{"compound": "Mg adatom on Ru(10-10)", "method": "transition-state theory on r²SCAN+rVV10 with PBEsol's prefactor", "remark": "this method missed its lab check on barriers; the slab's magnetism may be an artefact; only a scale, as the barrier is under 3 kT", "single-path hopping rate in the most favorable direction at 400 °C [s⁻¹]": 3.8e+11}
{"compound": "B diffusion along the Σ19 (116)[1-10] symmetric tilt grain boundary in bcc Mo", "method": "DFT (r2SCAN)", "remark": "this method missed its lab check", "ΔE_sub of B relative to the most stable B state there [eV]": 0.60, "interstitial B energy relative to the most stable B site there [eV]": 0.00}
{"compound": "interstitial F in the subsurface of Al-terminated NiAl(100)", "system": "areal fluorine concentration 1.5 nm⁻², lowest-energy configuration with the atom 2.15–4.3 Å below the surface", "method": "rev-vdW-DF2", "F vib. freq. (fixed host, min. of 3 modes) [cm^-1]": 268, "second lowest of the three F normal-mode frequencies in a rigid host [cm^-1]": 291, "highest of the three vibrational frequencies of F (host atoms fixed) [cm^-1]": 413}
{"compound": "freestanding HfO2 membrane with (100) faces and 6 cation layers, derived from the polar oIII polymorph (Pca2_1)", "system": "Lu-doped in the second cation plane, 2 Hf replaced and 1 O removed per 1×2 cell of 51 Å², no adsorbates, polar axis c", "method": "r²SCAN+rVV10", "remark": "not checked against measurements", "mean change on doping in the bond vectors of cation layer 1, counted from the face near the dopants [angstrom]": 0.41, "mean change on doping in the bond vectors of cation layer 2, counted from the face near the dopants [angstrom]": 0.33, "mean change on doping in the bond vectors of cation layer 3, counted from the face near the dopants [angstrom]": 0.10, "mean change on doping in the bond vectors of cation layer 4, counted from the face near the dopants [angstrom]": 0.03, "mean change on doping in the bond vectors of cation layer 5, counted from the face near the dopants [angstrom]": 0.01, "mean change on doping in the bond vectors of cation layer 6, counted from the face near the dopants [angstrom]": 0.01}
{"compound": "theta-Al2O3", "space_group": "C2/m", "system": "Si on Al's site next to interstitial H, charge +1, spin 1/2, on the Al site with 4 O at a mean 1.77 Å, about C1 symmetry, nucleus: O with 3 Al at 1.76 to 1.86 Å, 2.27 Å from the atom with the most spin", "method": "hybrid DFT (HSE06)", "remark": "this charge is never the stable one", "¹⁷O A_iso [MHz]": -28.1, "anisotropic ¹⁷O hyperfine coupling constant b (A∥ = a + 2b) [MHz]": -5.38, "¹⁷O C_Q [MHz]": 3.01, "asymmetry parameter of the electric-field-gradient (EFG) tensor": 0.17, "Voronoi spin population of the atom [electrons]": 0.030, "N_s↑ − N_s↓ in the atom's PAW sphere [electrons]": 0.003}
{"compound": "monoclinic HfO2(-111) fluorinated to 18.3 F atoms/nm²", "system": "C atom (bonded to 2 H, N and C; C-N 1.46 Å, C-C 1.53 Å; one of 3 alike) of intact adsorbed Hf(NEtMe)4, at a coverage of 0.76/nm²", "method": "r²SCAN+rVV10", "remark": "the surface is metastable, as it has a lower form; a bond of the surface opens", "shortest C-H bond distance [angstrom]": 1.09, "distance from C to its farthest bonded H neighbor [angstrom]": 1.10, "vertical distance above the highest heavy atom of the adsorbate-free surface [angstrom]": 3.7}
{"compound": "amorphous Ga-Zn mixed oxide with a molar Ga-to-Zn ratio of 1:1", "system": "O atom (bonded to 1 Ga and 2 Zn; 1.47 Å from the defect) at interstitial H (charge -1; as a hydroxyl; nearest metals Ga at 2.3 Å, Zn at 2.4 Å, Zn at 2.6 Å, Zn at 2.7 Å and Zn at 2.9 Å)", "method": "LAK on r²SCAN geometries", "remark": "such values missed their lab check; a learned potential made the glass; metals trap two of the electrons", "C_Q(¹⁷O) [MHz]": -4.20}
{"compound": "ZnTe", "space_group": "F-43m", "system": "Ge on Zn's site, in its lowest form at each charge", "method": "DD-r²SCAN", "remark": "not checked against measurements", "(+2/+1) level relative to the valence band maximum [eV]": 0.56, "dε(+2/+1)/dP, referenced to the VBM [meV/GPa]": -3, "shift per unit pressure of the (+2/+1) trap depth measured from the conduction band edge, E_C − E_T [meV/GPa]": 108}
{"compound": "polar orthorhombic HfO2 (space group Pca2_1) with 3.12% of the cations replaced by Mg and 3.12% by W", "system": "unstressed, one Hf30MgWO64 SQS, uniform polarization inversion, SA-type oxygen displacement across the cation planes, Pbcm structure on the path", "method": "r²SCAN+rVV10", "remark": "not checked against measurements", "switching barrier E_b [meV per formula unit]": 163.6, "energy of the switched state relative to the initial state, with the dopant sites unchanged [meV per formula unit]": -1.0, "spontaneous polarisation along c, taken as half the switched charge [μC/cm2]": 69.0}
{"compound": "m-ZrO2", "system": "pair made of Si incorporated on the Zr sublattice and La incorporated on the Zr sublattice (Si(Zr)–La(Zr)), charge 0, spin 1/2, about C1 symmetry, nucleus: O with 3 Zr at 2.03 to 2.14 Å, 2.66 Å from the atom with the most spin", "method": "hybrid DFT (HSE06)", "remark": "a lower, rearranged state exists", "¹⁷O A-tensor eigenvalue of smallest magnitude [MHz]": -1.86, "intermediate-magnitude principal value of the ¹⁷O hyperfine tensor [MHz]": -1.94, "oxygen-17 hyperfine interaction tensor eigenvalue farthest from zero [MHz]": -21.1, "A_iso^core(¹⁷O) [MHz]": 5.22}
{"compound": "AlN", "system": "Ni incorporated on the Al sublattice (Ni(Al)), charge -1, spin 1, about Cs symmetry, nucleus: Ni with 4 N at 2.01 to 2.03 Å, part of the defect and with the most spin", "method": "r²SCAN on HSE06 geometries", "remark": "transition-metal guests' couplings missed their lab check; the orbital term is left out, and may be large", "dipolar hyperfine parameter T for ⁶¹Ni (A_∥ = A_iso + 2T) [MHz]": 10.2}
{"compound": "amorphous phase of GeSe2", "system": "one Ne atom, energetically preferred site in one glass model, centered 3.58 Å from the nearest atom of the unperturbed network, closest approach Ne–Se at 3.58 Å", "method": "r²SCAN on r²SCAN+rVV10 geometries", "remark": "not checked against measurements; a learned potential made the glass", "solution energy (relative to the free gas, negative if bound) [eV]": -0.05}
{"compound": "beta-Si3N4", "space_group": "P63/m", "system": "P on Si's site next to interstitial O, net spin 1 μB at charge 0 and 0 μB at charge -1", "method": "HISS", "remark": "it has rearranged away from the named sites; such values missed their lab check", "structural relaxation energy of the q = 0 state from the atomic positions of the q = -1 state [eV]": 0.99, "Huang–Rhys factor in charge state 0, starting from the geometry of charge state -1": 13, "effective phonon frequency ħΩ for charge state 0 in the 0/-1 configuration coordinate diagram [meV]": 72, "structural relaxation energy of the q = -1 state from the atomic positions of the q = 0 state [eV]": 1.04, "Huang–Rhys factor in charge state -1, starting from the geometry of charge state 0": 12, "effective phonon frequency ħΩ for charge state -1 in the 0/-1 configuration coordinate diagram [meV]": 79}
{"compound": "α-cristobalite SiO2(101) slab with 4.9 single Si–OH groups per square nanometer of surface", "system": "reaction O-TaCl2(OH)2* + H2O → O-TaCl(OH)3* + HCl (co-reactant's ligand exchange; following O-H* + TaCl5 → O-TaCl4* + HCl and then O-TaCl4* + H2O → O-TaCl3(OH)* + HCl and then O-TaCl3(OH)* + H2O → O-TaCl2(OH)2* + HCl; the grafted Ta is bonded to one O and one OH of the surface), lateral cell size 1.63 nm²", "method": "r²SCAN+rVV10", "remark": "the saddle may be that of another motion", "outward dipole moment of the cell at the transition state relative to the unreacted surface [e Å]": 0.05}
{"compound": "Co", "space_group": "P63/mmc", "system": "(30-34)-oriented surface, unreconstructed stepped surface, (10-11) terraces with closely spaced top two planes, edge termination second lowest in PBEsol energy, with 7-fold coordinated Co as its least coordinated atom", "measured": "Co (hcp, P63/mmc): work function 5 eV", "method": "r²SCAN+rVV10 on rescaled PBEsol geometries", "remark": "not checked against measurements", "E_vac − E_F [eV]": 4.75}
{"compound": "ZnF2(110)", "system": "reaction Zn* + 2 F* + NMe3(g) → Zn vacancy + ZnF2(NMe3)(g) at a top Zn atom (originally bonded to 5 F), 1.65 nm² cell", "method": "RPBE//r²SCAN+rVV10", "remark": "not checked against measurements", "overall energy of reaction per atom etched [eV]": 1.20}
{"compound": "anatase TiO2(101) fluorinated to 5.2 terminal and 5.2 bridging F per nm²", "system": "surface Ti atom (bonded to 2 F and 4 O, and to N of the adsorbate; 1.3 Å below the adsorbate-free surface's top heavy atom) beside intact adsorbed pyridine, at a coverage of 0.86/nm²", "method": "r²SCAN on r²SCAN+rVV10 geometries", "remark": "less sure, as electrons probably drifted into a level that the hole pulls down", "Ti Bader charge (core-hole state, incl. hole charge) [e]": 2.13}
{"compound": "alpha-As2Te3", "system": "Br incorporated on the Te sublattice (Br(Te)), Wyckoff letter i, multiplicity 4, bonded to 3 As, mean bond length 2.80 Å", "method": "hybrid DFT (HSE06)", "remark": "this charge state isn't settled", "shortest Br–As bond length, q = +1 [angstrom]": 2.71, "off-center displacement of Br (charge state +1) [angstrom]": 0.09}
{"compound": "beta-Ga2O3", "space_group": "C2/m", "system": "pair made of an O self-interstitial and Al incorporated on the Ga sublattice (O(i)–Al(Ga)), charge +1, at a 6-fold site of Ga and a 3-fold site of O, C1 symmetry, atom: the defect's Al, with 6 O as neighbours", "method": "DFT (r2SCAN)", "maximum eigenvalue of the atom's 3×3 on-site Hessian block (all other atoms frozen) [eV/Å²]": 24.6, "second-largest eigenvalue of the single-atom Hessian (all other atoms frozen) [eV/Å²]": 17.8, "self-force constant along the softest principal axis with the rest of the lattice frozen [eV/Å²]": 16.7}
{"compound": "surface of amorphous InGaZnO4, initially bare, where 7.7 O per nm² are each replaced by 2 F", "system": "recoil ejection of ZnF from the surface, kick along the outward normal to the group ZnF as a whole with ligands that it shared with its neighbours, which has 1 Zn-O, 3 Zn-F and 1 F-Ga bonds to the surface and whose Zn lies 1.01 Å below the highest atom, 1.16 nm² cell at 0 K", "method": "r²SCAN molecular dynamics", "remark": "not checked against measurements; a learned potential made the glass", "residual outward E_trans of escaped ZnF2 (est., E_recoil = 7.729 eV) [eV]": 0.78, "residual outward E_trans of escaped ZnF2 (est., E_recoil = 12.72 eV) [eV]": 5.22}
{"compound": "amorphous In-Zn mixed oxide with a molar In-to-Zn ratio of 1:5", "system": "Zn atom (bonded to 4 O; 3.71 Å from the defect) at interstitial H (charge -1; as a hydroxyl; nearest metals Zn at 2.5 Å, Zn at 2.5 Å, Zn at 2.6 Å, Zn at 2.7 Å and In at 2.9 Å)", "method": "LAK on r²SCAN geometries", "remark": "such values missed their lab check; a learned potential made the glass; it may ionize in a larger cell; metals trap two of the electrons, and in HSE06 such forms are almost never as stable as charge +1; includes a lasting rearrangement of the glass", "⁶⁷Zn C_Q [MHz]": 15.2}
{"compound": "amorphous multicomponent oxide with In, Ga and Zn cations in a mole ratio of 3:1:1", "system": "O atom (bonded to 3 In and 1 Ga; 2.59 Å from the defect) at an O vacancy with one H 2.8 Å away (charge -1; as H on metal; the missing O was bonded to 3 In and 1 Ga; the metals nearest to the vacant site are Ga at 1.4 Å, In at 2.0 Å, In at 2.5 Å, In at 3.6 Å and Ga at 3.9 Å)", "method": "DFT (r2SCAN)", "remark": "not checked against measurements; a learned potential made the glass; metals trap two of the electrons, and in HSE06 such forms are almost never as stable as charge +1; without the cell's charged background, about 0.2 eV higher per unit of positive charge; with the core hole its sign may differ", "initial-state chemical shift of the O 1s binding energy from its mean in the defect-free film [eV]": 0.78, "initial-state contribution to the O 1s binding energy shift, referenced to the same atom with no defect present [eV]": -0.01}
{"compound": "Ge monovacancy near the interface between GeO2 and Ge(001)", "system": "8.4 Å deep on the Ge side of interface 2, 4 Ge bonds at the site", "method": "hybrid DFT (HSE06)", "remark": "one site in one model", "net spin magnetic moment in charge state +1 [Bohr magnetons]": 1, "d_min(Ge–Ge) across the vacancy, q = +1 [angstrom]": 3.55, "maximum Hirshfeld spin moment on a single atom (Ge), charge state +1 [Bohr magnetons]": 0.29}
{"compound": "product complex for the gas-phase ligand-exchange reaction TaH(CH3)3Cl + SiH4 → TaH2(CH3)3 + SiH3Cl", "system": "singlet state", "method": "ωB97X-D3(BJ)", "Si–Cl separation for the bond created by the reaction [angstrom]": 2.11, "Si-Cl Mayer bond order (bond formed by the reaction)": 1.03}